First-principles data

crystal  symmetry  system  theory  remark  result
bare Cu(111)  -  reaction MoCl5 → MoCl5* (between the inhibitors) at a full inhibitor layer of butanethiol (bound by BuSH → C4H9S* + ½ H2; 6.1 per nm²), less one molecule per cell,, 1.48 nm² cell, gas at 10 Pa  transition-state theory on rev-vdW-DF2//r2SCAN+rVV10  not checked against measurements; each molecule is taken to wait as the bound ion; from a constrained structure, not a true saddle; the adsorbed precursor is ionized, so this holds only at about one per cell; the product can fall back, so it assumes a further step that takes 1 s; the top may be a constrained point on the way into the layer; with estimated vibrations  log10 of the net rate per site in s⁻¹ at 250 °C, ignoring competing reactions -4.8; log10 of the net rate per site in s⁻¹ at 400 °C, ignoring competing reactions -6.7; log10 of the net rate per site in s⁻¹ at 550 °C, ignoring competing reactions -7.9
Ni  Fm-3m  atomic O adsorbate on the (111)-oriented surface, O at the A-type step, bound to 1 step-edge Ni, unreconstructed vicinal (557) surface, terrace width 12.0 Å, one O per 7.3 Å of step length  PBEsol  -  vertical distance above the unrelaxed step edge 1.39 Å; lateral distance from the unrelaxed step edge (positive towards the lower terrace) 0.78 Å; minimum O-Ni distance 1.63 Å
W  Im-3m  Ge on W's site  PBEsol  this method missed its lab check  ΔEf at a hydrostatic volume change ΔV/V0 = -1.5% -46 meV; ΔEf at a hydrostatic volume change ΔV/V0 = +1.5% 37 meV; strain-induced change in formation energy, (110) biaxial strain of -2% -114 meV; strain-induced change in formation energy, (110) biaxial strain of +2% 18 meV; ΔE^f (σ ∥ [100], ε = -1%) -23 meV; ΔE^f (σ ∥ [100], ε = +1%) 2 meV
V_O defect in amorphous In-Ga oxide, In/Ga = 2/1  -  mean value for oxygen sites that each bond to 4 indium atoms  r²SCAN  a learned potential made the glass; not checked against measurements  ΔE vs the average O site for the +2 charge state 0.01 eV
the gas-phase dissociative electron attachment e⁻ + RuCl3(NH2) → RuCl2(NH2) + Cl⁻  -  -  ωB97M-V//ωB97X-D3(BJ)  not checked against measurements  Eth (thermochemical, 0 K) -1.01 eV
3C-SiC  F-43m  Ba on the C site, charge state +4, free-carrier scattering neglected  PBEsol (partly with r2SCAN force constants) + T-matrix and Boltzmann transport  the same calculation in r2SCAN missed its lab check on dopants that give free carriers; the defect's scattering is probably a little low; from a small supercell, whose images affect the defect strongly  kL (300 K, defect conc. 1e17 cm⁻³) 477 W/m·K; κph (T = 300 K, n_def = 1 × 10¹⁸ cm⁻³) 455 W/m·K; kL (300 K, defect conc. 1e19 cm⁻³) 348 W/m·K; lattice thermal conductivity κL (300 K, 1e20 defects/cm³) 137 W/m·K
Y_Hf at the head-to-tail 90° (011) DW in o-Hf0.5Zr0.5O2 (Pca21)  -  a twin that exchanges b and c, by the operation (a,c,b), cations ordered in planes that alternate along a, charge -1, defect at (0, 0, 0) of the non-polar parent's cell, one defect per 75 Å² of wall, wall moving with oxygen staying in its cation tetrahedron  HSE06 on r2SCAN+rVV10 geometries  not checked against measurements; the periodic cell distorts the wall's potential step; uncorrected for its images' field, which can attract the wall  overall activation energy for the domain wall to cross the defect, easier direction 0.217 eV; overall DW propagation barrier across the defect site (harder direction) 0.274 eV
organosilicate glass (SiCOH) with one methyl group to each Si (modelled as Si22C22O33H66)  -  reaction Si-CH3 + NH3 → Si-NH2 + CH4 of one molecule with one Si-CH3 bond, at one 1.84 Å bond picked for a low transition state, with the attacked Si bonded to 3 O and 1 C, and the leaving C to 3 H and 1 Si at angles of 110°, 111° and 113° to the bond  r2SCAN on r2SCAN+rVV10 geometries  the same calculation in r2SCAN+rVV10 missed its lab check on reaction energies; the glass is a bond-switching model  reaction energy E_rxn (w.r.t. the isolated molecule and bare glass, by-product outgassed, negative if downhill) -0.77 eV
Co substituting for Si at the coincidence interface of B20 CoSi(001) with Ru(0001)  -  one antisite atom per 0.96 nm², matched at 5:15 surface cells, rotated by 11.6°, Ru strained by 2.5% and -1.4%  r²SCAN  not checked against measurements; an idealized interface, with no sites tried inside the Ru; the host has moments that may be an artifact; the interface was relaxed in a higher electronic state; the conductor would break within itself first  surface segregation energy of an antisite defect in bulk CoSi to the CoSi fracture surface, negative if bound -0.40 eV
Si  Fd-3m  cleavage through a sheet of As on Si sites in the (111) plane, 1.95 As per nm² or 1 per 4 primitive cells of the plane, neutral cell, cut between atomic planes 2.36 Å apart  r²SCAN  -  unrelaxed separation energy at an opening displacement of 2.2 Å 2.565 J/m²; rigid separation energy in the large-separation limit 2.685 J/m²
a-Al2O3 slab with 7.2 surface OH per nm²  -  H2 adsorbed on a full inhibitor layer of CF3COOH (bound by CF3COOH + OH* → C2O2F3* + H2O; 3.6 per nm²), slab cell with a surface area of 1.11 nm²  HSE06-D3(BJ)//r2SCAN+rVV10  r2SCAN+rVV10 missed its lab check on layers' densities and losses; one patch of a glass that a learned potential made; the slab has a lower form  molecular E_ads, negative for exothermic adsorption -0.14 eV
zinc-blende GaAs  F-43m  K on Ga's site, with the pure elements as reservoirs  HSE06  not checked against measurements  E_form (EF at midgap) 3.67 eV; lowest-formation-energy charge state at midgap -1 e; energy of formation for net charge -1 with the electron chemical potential at the VBM 4.35 eV; energy of formation for net charge -2 with the electron chemical potential at the VBM 5.08 eV
NiSi2  Fm-3m  self-supporting film (orientation (100), thickness 1.26 nm), atomic layers: 9, termination: Si on both faces  PBEsol on rescaled r2SCAN geometries  -  N(EF) 0.366 states/(eV atom)
excess Zn atom in non-crystalline MgAl2O4  -  in charge state +2, EF = (E_VBM + E_CBM)/2, averaged over the most favourable site per cell  r2SCAN+rVV10 on r2SCAN geometries  not checked against measurements; a learned potential made the glass  solution energy referenced to bulk Zn 0.40 eV; dissolution energy with respect to a free Zn atom -1.29 eV
reaction Ru(tmm)(CO)3* → Ru(CH2C(CH)CH2)(CO)3* + H* on Al-terminated RuAl(100) precovered with 1.9 tmm per nm²  -  1.61 nm² cell, tmm: trimethylenemethane  harmonic transition-state theory on rev-vdW-DF2  this method missed its lab check on clean surfaces' barriers; any barrier to entering the layer is left out; may be too fast, as any rise to the separated fragments isn't counted  decadic logarithm of the reactive sticking coefficient at 300 °C in the absence of blocking by the layer -1.0
monoclinic HfO2  -  Na on the Hf site, total spin moment of 3 μB in the +2 charge state and 2 μB in the +1 charge state  DD-r2SCAN  the spin is unsure; the same atoms are lower as another defect; the host itself traps this carrier about as well  E(+/2+) - E_VBM 0.85 eV; E_CBM - E(+/2+) 5.73 eV
elementary step BH3* → BH2* + H* on Cl-covered Rh(111) with 4.0 preadsorbed Cl atoms per nm²  -  lateral cell area: 1.01 nm²  harmonic transition-state theory on optB88-vdW//rev-vdW-DF2  the same calculation in rev-vdW-DF2 missed its lab check on clean surfaces' barriers  log₁₀ of the forward rate constant kf (s⁻¹) at 200 °C 12.5; log₁₀ of the forward rate constant kf (s⁻¹) at 300 °C 12.7; log₁₀ of the forward rate constant kf (s⁻¹) at 400 °C 12.9; log₁₀(k_−1/s⁻¹), reverse step, per site with θ = 1 for each reacting adsorbate, T = 300 °C 12.3
C11b-MoSi2 (112)[1-10] STGB with interstitial O  -  one solute per 0.82 nm² of boundary area  PBEsol  not checked against measurements  Rice-Wang strengthening energy per solute atom (positive = strengthening, negative = embrittling), solute left at its as-cleaved site -2.15 eV
the aqueous cleavage of the Si-O bond of Si(OH)3-OSi(OH)3 (a cluster model of SiO2) by HF2⁻  -  1 further explicit water, etchant at 1 mol/L, associative path  r2SCAN-D4/SMD//B3LYP-D4  this method missed its lab check; with so few waters the separated reactants lie too high, so the etchant seems too reactive  ΔGRC relative to isolated reactants (T = 25 °C) -19.4 kJ/mol; first transition-state free energy referenced to the reactants at infinite separation (silicon–fluorine bond formation, 25 °C) 23.2 kJ/mol; Gibbs energy of the addition intermediate at 25 °C measured from the isolated reactants 5.2 kJ/mol; Gibbs free energy ΔG at 25 °C of the second transition state, in which the Si–O bond breaks and H is transferred, referenced to infinitely separated reactants 18.1 kJ/mol; Gibbs free energy change from the separated reactants to the product complex at 25 °C -15.1 kJ/mol
CH2CO* ⟶ CH2C* + O* at the Si-terminated (011) facet of IrSi (lattice constants b < a < c)  -  -  harmonic transition-state theory on rev-vdW-DF2  this method missed its lab check on barriers  log₁₀ of the forward rate constant kf (s⁻¹) at 200 °C -2.3; log₁₀ of the forward rate constant kf (s⁻¹) at 300 °C 0.4; log₁₀ of the forward rate constant kf (s⁻¹) at 400 °C 2.3; log₁₀(k_−1/s⁻¹), reverse step, per site with θ = 1 for each reacting adsorbate, T = 300 °C 7.3; common logarithm of the reaction probability per molecule striking the surface from the gas at 300 °C -0.7
splitting of surface-bound TiBr3 into surface-bound TiBr2 and one bromine adatom on the silicon/titanium-terminated (131) face of C54 TiSi2 (a-axis shortest, c-axis longest)  -  -  harmonic transition-state theory on optB88-vdW//rev-vdW-DF2  the same calculation in rev-vdW-DF2 missed its lab check on barriers  log₁₀ of the forward rate constant kf (s⁻¹) at 200 °C 6.7; log₁₀ of the forward rate constant kf (s⁻¹) at 300 °C 7.7; log₁₀ of the forward rate constant kf (s⁻¹) at 400 °C 8.4; log₁₀(k_−1/s⁻¹), reverse step, per site with θ = 1 for each reacting adsorbate, T = 300 °C 5.8
OSG (SiCOH) with a Si-CH2-Si to Si-O-Si ratio of 1:3 (Si32C16O48H32 cell)  -  one CH4 molecule, site of lowest insertion energy in one supercell, nearest atom of the unperturbed glass 2.5 Å from its center, tightest contact H–H 2.32 Å, thermal motion neglected  r2SCAN+rVV10  the glass is a bond-switching model  7th highest harmonic frequency of the guest (host atoms fixed) 1310 1/cm; 8th highest harmonic frequency of the guest (host atoms fixed) 1310 1/cm; 9th highest harmonic frequency of the guest (host atoms fixed) 1300 1/cm; 10th highest harmonic frequency of the guest (host atoms fixed) 230 1/cm; 11th highest harmonic frequency of the guest (host atoms fixed) 210 1/cm; 12th highest harmonic frequency of the guest (host atoms fixed) 160 1/cm
(2×2)-O/Ru(0001) (0.25 ML, hcp hollow)  -  intact adsorbed Mo(NMe2)4, adsorbed at a surface density of 0.99 × 10¹⁴ per cm²  r2SCAN on r2SCAN+rVV10 geometries  partly dissociated, with a bond stretched by over 18%  post-adsorption work function φ 3.30 eV
wurtzite CdS  P63mc  B on S's site  r2SCAN+rVV10  -  minimum B–S interatomic distance in charge state +3 1.84 Å; boron displacement from the lattice site in the +3 charge state 2.74 Å; minimum B–S interatomic distance in charge state +1 1.83 Å; boron displacement from the lattice site in the +1 charge state 2.93 Å
neutral Mg atom interacting with a neutral Ga atom in vacuum  -  energy: CM frame, scattering: classical, potential: repulsive part, state: lowest found  scalar-relativistic CCSD(T)  not checked against measurements  σm at 100 eV 2.94 Å²; σm at 300 eV 1.74 Å²; σm at 1000 eV 0.843 Å²; σm at 3000 eV 0.386 Å²
the reaction CF2C(O)CHC(CF3)O* → CF3CCHC(CF2)O* + O* on Al-terminated θ-CuAl2(001)  -  -  r2SCAN+rVV10//rev-vdW-DF2  the same calculation in rev-vdW-DF2 missed its lab check; further bonds break past the saddle  Ea from the adsorbed reactant 0.30 eV
neutral N atom interacting with a neutral Pt atom in vacuum  -  lowest electronic state found, unrestricted calculation  scalar-relativistic r2SCAN  -  N↑ − N↓ at 0.5 Å separation 3; N↑ − N↓ at 0.6 Å separation 3; N↑ − N↓ at 0.7 Å separation 1; N↑ − N↓ at 0.8 Å separation 1; N↑ − N↓ at 0.9 Å separation 1; N↑ − N↓ at 1 Å separation 1
C in place of one Si atom in the top plane of the Si-terminated Mo3Si(110) surface  -  -  BEEF-vdW on rescaled rev-vdW-DF2 geometries  the same calculation in rev-vdW-DF2 missed its lab check on pure metals  formation energy of substitutional C at the Si site with respect to CH4(g) − 2 H2(g) and Si(s) 3.17 eV; segregation energy E_seg with respect to the same type of site at a depth of 3.2 Å (negative if this site is favoured) -1.84 eV
MnP-type NiSi  Pnma  B on Si's site next to a vacancy of Si, in the lowest form on its migration path  r²SCAN  a rival form or path lies close; not checked against measurements  lowest eigenvalue of the elastic dipole tensor (positive for lattice expansion) -18.4 eV; intermediate eigenvalue of the elastic dipole tensor (positive for lattice expansion) -13.2 eV; P1 (elastic dipole principal values ordered P1 ≥ P2 ≥ P3, positive for dilatation of the crystal) -6.1 eV
gas-phase reaction TiI(NMe2)3 → Ti(NMe2)3 + I  -  -  a collision-limit estimate on CCSD(T)//PBE0-D3(BJ)  not checked against measurements  log10 of an upper bound on the high-pressure rate constant in s⁻¹ at 200 °C -22.3; log10 of an upper bound on the high-pressure rate constant in s⁻¹ at 300 °C -15.5; log10 of an upper bound on the high-pressure rate constant in s⁻¹ at 400 °C -10.6
α-cristobalite SiO2(101) surface with 4.9 single silanol groups per nm²  -  band of the O-H stretch of OH bonded to Si (3 modes per cell) at the reacting site before the step O-H* + MoOCl4 → O-MoOCl3* + HCl, A_cell = 1.6 nm²  rev-vdW-DF2  -  bond length averaged over the stretching bonds 0.976 Å
a 4-layer stack of WS2 in AbA CaC AbA BcB stacking  -  sites lettered from the bottom, anions in capitals  HSE06 on r2SCAN+rVV10 geometries  not checked against measurements  average electrostatic potential at the atoms of layer 2 relative to those of layer 1 (layers numbered from the bottom) 53.9 mV; average electrostatic potential at the atoms of layer 3 relative to those of layer 2 (layers numbered from the bottom) -48.9 mV; average electrostatic potential at the atoms of layer 4 relative to those of layer 3 (layers numbered from the bottom) -54.2 mV